{"compound": "In3Ga3Al2As8", "space_group": "R3m", "system": "neutral As vacancy (site 4 of 8), 64-atom cell", "method": "DFT-r2SCAN", "remark": "doubtful", "total spin magnetic moment of the cell [Bohr magnetons]": 0.333, "largest local spin magnetic moment μ_spin [Bohr magnetons]": 0.053}
{"compound": "Li3TaSSe3", "space_group": "R3m, no. 160", "system": "selenium-site chlorine, 1-in-12 replacement", "method": "DFT-r2SCAN", "total spin magnetic moment of the cell [Bohr magnetons]": 1, "largest local spin magnetic moment μ_spin [Bohr magnetons]": 0.446}